DFT results

According to HSE06, tantalum substituting for tungsten (TaW) in non-crystalline WO3 (remark: this method failed its lab check; a learned potential made the glass) has a site-to-site standard deviation of the ε(0/-1) transition level relative to the valence band maximum of 0.27 eV.
At the HSE06 level, a nitrogen interstitial defect (N_i) in non-crystalline SrTiO3 (remark: this method failed its lab check; a learned potential made the glass) shows a site-to-site standard deviation of the ε(0/-3) transition level relative to the valence band maximum of 0.28 eV and a site-to-site standard deviation of the ε(+1/-3) transition level relative to the valence band maximum of 0.22 eV.
At the HSE06 level, nitrogen substituting for oxygen (NO) in non-crystalline InGaZnO4 (remark: this method failed its lab check; a learned potential made the glass) shows a site-to-site standard deviation of the ε(+1/0) transition level relative to the valence band maximum of 0.42 eV, a site-to-site standard deviation of the ε(0/-1) transition level relative to the valence band maximum of 0.37 eV and a site-to-site standard deviation of the ε(+1/-1) transition level relative to the valence band maximum of 0.31 eV.
At the HSE06 level, a nitrogen interstitial defect (N_i) in non-crystalline TiO2 (remark: this method failed its lab check; a learned potential made the glass) shows a site-to-site standard deviation of the ε(0/-3) transition level relative to the valence band maximum of 0.25 eV.
According to HSE06, a potassium interstitial defect (K_i) in non-crystalline GeO2 (remark: this method failed its lab check; a learned potential made the glass; only 3 of 6 sites gave a value; the carrier often lies away from the defect) has a site-to-site standard deviation of the ε(+1/0) transition level relative to the valence band maximum of 0.25 eV.
At the HSE06 level, fluorine substituting for oxygen (FO) in non-crystalline Al2MgO4 (remark: this method failed its lab check; a learned potential made the glass; the carrier often lies away from the defect) shows a site-to-site standard deviation of the ε(+1/-1) transition level relative to the valence band maximum of 0.07 eV.
At the HSE06 level, lanthanum substituting for indium (LaIn) in non-crystalline In2O3 (remark: this method failed its lab check; a learned potential made the glass) shows a site-to-site standard deviation of the ε(+1/0) transition level relative to the valence band maximum of 0.24 eV.
At the HSE06 level, beryllium substituting for silicon (BeSi) in non-crystalline Si3N4 (remark: this method failed its lab check in oxides; a learned potential made the glass) shows a site-to-site standard deviation of the ε(0/-1) transition level relative to the valence band maximum of 0.89 eV, a site-to-site standard deviation of the ε(-1/-2) transition level relative to the valence band maximum of 0.36 eV and a site-to-site standard deviation of the ε(0/-2) transition level relative to the valence band maximum of 0.60 eV.
At the HSE06 level, gadolinium substituting for yttrium (GdY) in non-crystalline Y2O3 (remark: this method failed its lab check; a learned potential made the glass) shows a site-to-site standard deviation of the ε(+1/0) transition level relative to the valence band maximum of 0.21 eV.
According to HSE06, gold substituting for silicon (AuSi) in non-crystalline SiO2 (remark: this method failed its lab check; a learned potential made the glass; HSE06 spreads holes too much in silica) has a site-to-site standard deviation of the ε(0/-1) transition level relative to the valence band maximum of 0.15 eV and a site-to-site standard deviation of the ε(-1/-2) transition level relative to the valence band maximum of 0.52 eV.
At the HSE06 level, a carbon interstitial defect (C_i) in non-crystalline LaAlO3 (remark: this method failed its lab check; a learned potential made the glass; often metastable) shows a site-to-site standard deviation of the ε(+1/0) transition level relative to the valence band maximum of 0.32 eV.
At the HSE06 level, molybdenum substituting for tin (MoSn) in non-crystalline SnO2 (remark: this method failed its lab check; a learned potential made the glass) shows a site-to-site standard deviation of the ε(+2/+1) transition level relative to the valence band maximum of 0.30 eV.
At the HSE06 level, interstitial C in amorphous AlN (remark: this method failed its lab check in oxides; a learned potential made the glass; often metastable) shows a site-to-site standard deviation of the ε(+3/+2) transition level relative to the valence band maximum of 0.43 eV and a site-to-site standard deviation of the ε(-2/-3) transition level relative to the valence band maximum of 0.77 eV.
According to HSE06, rhodium substituting for lanthanum (RhLa) in non-crystalline La2O3 (remark: this method failed its lab check; a learned potential made the glass) has a site-to-site standard deviation of the ε(+1/0) transition level relative to the valence band maximum of 0.30 eV, a site-to-site standard deviation of the ε(0/-1) transition level relative to the valence band maximum of 0.15 eV and a site-to-site standard deviation of the ε(-1/-2) transition level relative to the valence band maximum of 0.16 eV.
At the HSE06 level, tin substituting for silicon (SnSi) in non-crystalline La2Si2O7 (remark: this method failed its lab check; a learned potential made the glass; the carrier often lies away from the defect) shows a site-to-site standard deviation of the ε(+1/0) transition level relative to the valence band maximum of 0.37 eV.
At the HSE06 level, silver substituting for zirconium (AgZr) in non-crystalline ZrO2 (remark: this method failed its lab check; a learned potential made the glass) shows a site-to-site standard deviation of the ε(0/-1) transition level relative to the valence band maximum of 0.28 eV, a site-to-site standard deviation of the ε(-1/-2) transition level relative to the valence band maximum of 0.20 eV and a site-to-site standard deviation of the ε(-2/-3) transition level relative to the valence band maximum of 0.35 eV.
According to HSE06, cadmium substituting for aluminum (CdAl) in non-crystalline Al2HfO5 (remark: this method failed its lab check; a learned potential made the glass; the carrier often lies away from the defect) has a site-to-site standard deviation of the ε(0/-1) transition level relative to the valence band maximum of 0.21 eV.
At the HSE06 level, iron substituting for silicon (FeSi) in non-crystalline Si4N2O5 (remark: this method failed its lab check in oxides; a learned potential made the glass; HSE06 spreads holes too much in silica; the carrier often lies away from the defect) shows a site-to-site standard deviation of the ε(+1/0) transition level relative to the valence band maximum of 0.22 eV.
According to HSE06, Co on Si's site in amorphous HfSiO4 (remark: this method failed its lab check; a learned potential made the glass) has a site-to-site standard deviation of the ε(+1/0) transition level relative to the valence band maximum of 0.43 eV, a site-to-site standard deviation of the ε(0/-1) transition level relative to the valence band maximum of 0.43 eV, a site-to-site standard deviation of the ε(-1/-2) transition level relative to the valence band maximum of 0.43 eV, a site-to-site standard deviation of the ε(-2/-3) transition level relative to the valence band maximum of 0.34 eV and a site-to-site standard deviation of the ε(+1/-1) transition level relative to the valence band maximum of 0.16 eV.
At the HSE06 level, holes trapped by the film itself in amorphous Al2O3 (remark: this method failed its lab check; a learned potential made the glass) shows a site-to-site standard deviation of the ε(+2/+1) transition level relative to the valence band maximum of 0.48 eV, a site-to-site standard deviation of the ε(+1/0) transition level relative to the valence band maximum of 0.25 eV and a site-to-site standard deviation of the ε(+2/0) transition level relative to the valence band maximum of 0.27 eV.
According to HSE06, hafnium substituting for tantalum (HfTa) in non-crystalline Ta2O5 (remark: this method failed its lab check; a learned potential made the glass) has a site-to-site standard deviation of the ε(0/-1) transition level relative to the valence band maximum of 0.21 eV.
At the HSE06 level, a carbon interstitial defect (C_i) in non-crystalline ZnSnO3 (remark: this method failed its lab check; a learned potential made the glass; only 2 of 6 sites gave a value) shows a site-to-site standard deviation of the ε(+2/+1) transition level relative to the valence band maximum of 0.13 eV and a site-to-site standard deviation of the ε(+1/0) transition level relative to the valence band maximum of 0.23 eV.
At the HSE06 level, an oxygen vacancy defect (VO) in non-crystalline Hf2Si2N2O5 (remark: this method failed its lab check in oxides; a learned potential made the glass) shows a site-to-site standard deviation of the ε(+2/+1) transition level relative to the valence band maximum of 0.21 eV, a site-to-site standard deviation of the ε(+1/0) transition level relative to the valence band maximum of 0.50 eV, a site-to-site standard deviation of the ε(0/-1) transition level relative to the valence band maximum of 0.41 eV, a site-to-site standard deviation of the ε(-1/-2) transition level relative to the valence band maximum of 0.42 eV, a site-to-site standard deviation of the ε(+2/0) transition level relative to the valence band maximum of 0.24 eV and a site-to-site standard deviation of the ε(0/-2) transition level relative to the valence band maximum of 0.17 eV.